r²SCAN+rVV10 predicts that a freestanding TiO$_2$ thin film with (110) surfaces and 4 cation layers derived from the orthorhombic α-PbO$_2$-type structure (Pbcn) (indexed on a 4.5 × 5.5 × 4.9 Å cell, with 2 H2O taken up on each face per 35 Å² cell) (remark: not checked against measurements) has a mean bond length in cation layer 1 (counted from the surface, mean of both faces) of 1.937 Å and a mean bond length in cation layer 2 (counted from the surface, mean of both faces) of 1.941 Å.